First-principles data

rock-salt GeSe by DFT (r2SCAN) → solar absorptivity of the opaque material 33 %, visible light transmission (VLT) through a 10 nm film 5 %, average interband dielectric loss factor ε″ over the 800–2500 nm band 31
Ga$_2$BiAs (R3m) by r²SCAN+rVV10 → solar absorptivity of the opaque material 59 %, visible light transmission (VLT) through a 10 nm film 32 %, energy width ΔE of the hyperbolic window 0.00 eV, average interband dielectric loss factor ε″ over the 800–2500 nm band 6.2
CaMn$_2$Ge$_2$ (I4/mmm) by DFT (r2SCAN) → solar absorptivity of the opaque material 55 %, visible light transmission (VLT) through a 10 nm film 20 %, energy width ΔE of the hyperbolic window 0.00 eV, average interband dielectric loss factor ε″ over the 800–2500 nm band 12
La$_2$Pd$_5$Ge (I4mm) by DFT (r2SCAN) → solar absorptivity of the opaque material 46 %, visible light transmission (VLT) through a 10 nm film 26 %, energy width ΔE of the hyperbolic window 0.00 eV, average interband dielectric loss factor ε″ over the 800–2500 nm band 38
CoCrN$_2$ (I$\bar{4}$2d) by DFT (r2SCAN) → solar absorptivity of the opaque material 52 %, visible light transmission (VLT) through a 10 nm film 32 %, energy width ΔE of the hyperbolic window 0.00 eV, average interband dielectric loss factor ε″ over the 800–2500 nm band 25
Bi$_{10}$Te$_3$ (R$\bar{3}$m) by r²SCAN+rVV10 → solar absorptivity of the opaque material 33 %, visible light transmission (VLT) through a 10 nm film 7 %, energy width ΔE of the hyperbolic window 0.00 eV, average interband dielectric loss factor ε″ over the 800–2500 nm band 42
AgBr$_2$ (C2/m) by r²SCAN+rVV10 → solar absorptivity of the opaque material 62 %, visible light transmission (VLT) through a 10 nm film 77 %, energy width ΔE of the hyperbolic window 1.08 eV, average interband dielectric loss factor ε″ over the 800–2500 nm band 3.3
CeU$_2$O$_6$ (Immm) by r²SCAN+U → solar absorptivity of the opaque material 83 %, visible light transmission (VLT) through a 10 nm film 88 %, average interband dielectric loss factor ε″ over the 800–2500 nm band 2.0
AuF (P2$_1$/m) by r²SCAN+rVV10 → solar absorptivity of the opaque material 67 %, visible light transmission (VLT) through a 10 nm film 50 %, energy width ΔE of the hyperbolic window 0.00 eV, average interband dielectric loss factor ε″ over the 800–2500 nm band 4.2
BaYbCdSbP (Cmc2$_1$) by r²SCAN+rVV10 → solar absorptivity of the opaque material 66 %, visible light transmission (VLT) through a 10 nm film 42 %, energy width ΔE of the hyperbolic window 0.00 eV, average interband dielectric loss factor ε″ over the 800–2500 nm band 4.8
Sr5Ge3 (I4/mcm) by DFT (r2SCAN) → solar absorptivity of the opaque material 59 %, visible light transmission (VLT) through a 10 nm film 25 %, energy width ΔE of the hyperbolic window 0.00 eV, average interband dielectric loss factor ε″ over the 800–2500 nm band 7.2
La$_2$PdP$_2$ (P6$_3$/mmc) by DFT (r2SCAN) → solar absorptivity of the opaque material 61 %, visible light transmission (VLT) through a 10 nm film 39 %, energy width ΔE of the hyperbolic window 0.07 eV, average interband dielectric loss factor ε″ over the 800–2500 nm band 6.5
Lu$_3$CdN (Pm$\bar{3}$m) by DFT (r2SCAN) → solar absorptivity of the opaque material 55 %, visible light transmission (VLT) through a 10 nm film 24 %, average interband dielectric loss factor ε″ over the 800–2500 nm band 15
Ba3Ag2Zn2Sb4 (P-3m1) by r²SCAN+rVV10 → solar absorptivity of the opaque material 60 %, visible light transmission (VLT) through a 10 nm film 25 %, energy width ΔE of the hyperbolic window 0.00 eV, average interband dielectric loss factor ε″ over the 800–2500 nm band 1.2
Ca$_2$MgSbN (P4/mmm) by DFT (r2SCAN) → solar absorptivity of the opaque material 70 %, visible light transmission (VLT) through a 10 nm film 58 %, energy width ΔE of the hyperbolic window 0.00 eV, average interband dielectric loss factor ε″ over the 800–2500 nm band 3.3
NaCuZrTeSe$_2$ (Cmcm) by DFT (r2SCAN) → solar absorptivity of the opaque material 65 %, visible light transmission (VLT) through a 10 nm film 38 %, energy width ΔE of the hyperbolic window 0.00 eV, average interband dielectric loss factor ε″ over the 800–2500 nm band 2.3
HfTe (I4$_1$md) by DFT (r2SCAN) → solar absorptivity of the opaque material 51 %, visible light transmission (VLT) through a 10 nm film 29 %, energy width ΔE of the hyperbolic window 0.00 eV, average interband dielectric loss factor ε″ over the 800–2500 nm band 25
CaAsP$_2$ (P$\bar{1}$) by DFT (r2SCAN) → solar absorptivity of the opaque material 63 %, visible light transmission (VLT) through a 10 nm film 40 %, energy width ΔE of the hyperbolic window 0.00 eV, average interband dielectric loss factor ε″ over the 800–2500 nm band 1.4
NiGe3P4 (I-42m) by DFT (r2SCAN) → solar absorptivity of the opaque material 53 %, visible light transmission (VLT) through a 10 nm film 21 %, energy width ΔE of the hyperbolic window 0.00 eV, average interband dielectric loss factor ε″ over the 800–2500 nm band 8.5
Ba$_2$CuSn$_3$ (Fmmm) by DFT (r2SCAN) → solar absorptivity of the opaque material 55 %, visible light transmission (VLT) through a 10 nm film 32 %, energy width ΔE of the hyperbolic window 0.00 eV, average interband dielectric loss factor ε″ over the 800–2500 nm band 18
YFeC (Imma) by DFT (r2SCAN) → solar absorptivity of the opaque material 53 %, visible light transmission (VLT) through a 10 nm film 36 %, energy width ΔE of the hyperbolic window 0.00 eV, average interband dielectric loss factor ε″ over the 800–2500 nm band 24
SrAuSbSe3 (P21/m) by r²SCAN+rVV10 → solar absorptivity of the opaque material 64 %, visible light transmission (VLT) through a 10 nm film 37 %, energy width ΔE of the hyperbolic window 0.00 eV, average interband dielectric loss factor ε″ over the 800–2500 nm band 7.1
Sb$_2$Po$_2$S (R$\bar{3}$m) by r²SCAN+rVV10 → solar absorptivity of the opaque material 37 %, visible light transmission (VLT) through a 10 nm film 7 %, energy width ΔE of the hyperbolic window 0.00 eV, average interband dielectric loss factor ε″ over the 800–2500 nm band 22
K$_3$NaOs$_2$O$_9$ (P6$_3$/mmc) by DFT (r2SCAN) → solar absorptivity of the opaque material 77 %, visible light transmission (VLT) through a 10 nm film 90 %, average interband dielectric loss factor ε″ over the 800–2500 nm band 4.0
BaMgSn (P4/nmm) by DFT (r2SCAN) → solar absorptivity of the opaque material 55 %, visible light transmission (VLT) through a 10 nm film 21 %, energy width ΔE of the hyperbolic window 0.00 eV, average interband dielectric loss factor ε″ over the 800–2500 nm band 5.3
Ba3Al2Sb4 (C2/m) by r²SCAN+rVV10 → solar absorptivity of the opaque material 63 %, visible light transmission (VLT) through a 10 nm film 36 %, energy width ΔE of the hyperbolic window 0.00 eV, average interband dielectric loss factor ε″ over the 800–2500 nm band 2.9
MnTeF$_2$ (R$\bar{3}$m) by r²SCAN+U+rVV10 → solar absorptivity of the opaque material 42 %, visible light transmission (VLT) through a 10 nm film 63 %, energy width ΔE of the hyperbolic window 2.13 eV, average interband dielectric loss factor ε″ over the 800–2500 nm band 0.00
SrAl$_2$Ge$_2$ (Pnma) by DFT (r2SCAN) → solar absorptivity of the opaque material 52 %, visible light transmission (VLT) through a 10 nm film 16 %, energy width ΔE of the hyperbolic window 0.00 eV, average interband dielectric loss factor ε″ over the 800–2500 nm band 2.4
BaSn2 (P-3m1) by DFT (r2SCAN) → solar absorptivity of the opaque material 53 %, visible light transmission (VLT) through a 10 nm film 21 %, energy width ΔE of the hyperbolic window 0.00 eV, average interband dielectric loss factor ε″ over the 800–2500 nm band 13